Simulation summary

InGaZnO$_4$ with an amorphous structure, O atom (neighbours Ga at 1.83 Å (which has 4 O), Zn at 1.95 Å (4 O), In at 2.06 Å (5 O); 2.53 Å from the defect) at an O vacancy (charge 0; the missing O was bonded to 1 In and 2 Zn; nearest metals Zn at 1.9 Å, In at 1.9 Å, Zn at 2.3 Å, Ga at 2.8 Å and Ga at 3.0 Å), spectrum broadened by 1 eV, photon energies calibrated using the experimental ZnO peak by LAK with a full core hole on r²SCAN geometries (remark: such values missed their lab check; a learned potential made the glass) → photon energy at which the O K-edge absorption cross section first reaches 0.25 Mb 531.45 eV, center of gravity of the O K-edge absorption from 528 to 548 eV 538.33 eV, O K-edge XANES peak energy (peak 1 of 4) 533.3 eV, position of the 2nd of 4 oxygen K-edge absorption peaks 535.5 eV, O K-edge absorption peak energy (3rd of 4 peaks) 538.0 eV, O K-edge XAS peak position (4th of 4 peaks) 546.5 eV